Computed values

1. reactant complex of the gas-phase abstraction Cu(hfac)(vtms) + CH3 → Cu(Si(CH2)(CH3)2(CHCH2))(hfac) + CH4, doublet; hfac: hexafluoroacetylacetonate, vtms: vinyltrimethylsilane, SiC5H12: ωB97M-V//ωB97X-D3(BJ) (remark: not checked against measurements) enthalpy at 298 K relative to the separated reactants -28.3 kJ/mol
2. amorphous In-Ga-O with In:Ga = 1:2, O atom (bonded to 1 In and 2 Ga; 2.94 Å from the defect) at an O vacancy holding one H (charge +1; as H on metal; the missing O was bonded to 1 In and 2 Ga; nearest metals Ga at 1.9 Å, In at 2.3 Å, Ga at 2.5 Å, Ga at 2.8 Å and Ga at 3.5 Å): DFT (r2SCAN) (remark: not checked against measurements; a learned potential made the glass; without the cell's charged background, about 0.2 eV higher per unit of positive charge; with the core hole its sign may differ) initial-state O 1s binding-energy shift (relative to its element's mean in the defect-free film) 0.45 eV, initial-state O 1s binding-energy shift (relative to the same atom without the defect) 0.13 eV